Simulation summary

bilayer of WSSe (Se-W-S from the bottom) on MoSe2 sliding from AbA BcB to AbA CaC stacking, sites labeled bottom to top, uppercase for anions and lowercase for cations, strained to the same lattice parameter by HSE06-D3(BJ) on r2SCAN+rVV10 geometries (remark: not checked against measurements) => change in the electrostatic potential step (vacuum above minus below) 78.2 mV, switchable 2D polarization (half the magnitude of the change in the vertical dipole per area) 0.346 pC/m